the gas-phase ion-pair formation e⁻ + SF5Br → SF5⁺ + Br⁻ + e⁻; B2GP-PLYP-D3(BJ)//ωB97X-D3(BJ) (remark: not checked against measurements); 0 K thermochemical threshold energy: 8.23 eV
gaseous Ir(SiH2Cl)CpCl; ωB97X-D3(BJ); μ_tot: 5.95 D
interstitial H in amorphous In-Ga-Zn oxide (In:Ga:Zn = 1:3:2), Fermi level at the conduction band minimum, against ½H2; HISS (remark: a learned potential made the glass; the activation energy is too high, to judge by measurements); sample-to-sample standard deviation of the sum of the lowest formation energy and the long-range migration barrier, charge state +1: 0.10 eV
gas-phase dissociative attachment (e + Sr(O2CH)2 → O2CH + Sr(O2CH)⁻); CCSD(T)//ωB97X-D3(BJ) (remark: not checked against measurements); 0 K thermochemical threshold energy: 4.84 eV